Formula & Space group & System & Functional & Result \\
\hline
ReNa3O4 & Imm2 & - & HSE06 hybrid DFT & calculated smallest direct gap 3.210 eV; hole mass (harmonic mean over directions) 1.959 m_e \\
silane & C2/c & - & r2SCAN0 & calculated smallest direct gap 9.029 eV \\
Al5InAs3Sb3 & P3m1 & - & r2SCAN meta-GGA & calculated smallest direct gap 0.751 eV \\
silver tricyanomethanide & Ima2 & - & GLLB-SC & calculated smallest direct gap 5.291 eV \\
CH3GeNO & Pnma & pressurized to 4 GPa & HSE06+D3 & calculated smallest direct gap 6.599 eV \\
CoZnKH6 & P312 & - & HSE06 hybrid DFT & calculated smallest direct gap 3.734 eV \\
carbonyl sulfide & R3m & pressurized to 1 GPa & HISS & calculated smallest direct gap 6.763 eV \\
Al2Se5 & C2/m & at 1.5 GPa & TASK & calculated smallest direct gap 2.126 eV \\